Simulation summary

Crystal  Symmetry  Case  Method  Remark  E_f [eV]
TaMoCo5Al  Amm2  neutral H interstitial, 32-atom cell, from the pure elements  PET-OMat-S (machine-learned potential)  -  0.1
MgTa3B8  P6/mmm, No. 191  neutral H at an interstitial site (H_{i}), supercell size: 48 atoms, reference: pure elements  rVV10  doubtful: it includes the strain energy of another functional's geometry  1.0